Within Boltzmann transport at a constant relaxation time (r2SCAN's bands fitted to HSE06's, with spin-orbit coupling), monoclinic CdHg₂Te₃ [Cc] (temperature: 600, bands: hse06) is found to have a Seebeck coefficient without doping at 600 K of -136 μV/K.